Simulation summary

rhombohedral ordered Cs0.5Li0.5Cl0.5Br0.5 (R3m), pressure: 0.5 GPa | PBE (remark: doubtful) | hole conductivity effective mass (directional harmonic mean) 1.401 m₀
NiAs-type nickel(II) telluride | PBE | density ρ 8.378 g/cc | mean nearest-neighbour (NN) spacing 2.654 Å | lattice parameter a 4.019 Å | c-axis length 5.278 Å | Ni-site bond length averaged over the 8 nearest neighbours 2.662 Å [lab value: density 8.08 g/cm³ (NiAs type, powder, pycnometry), a = 3.964 Å (NiAs type, X-ray powder diffraction)]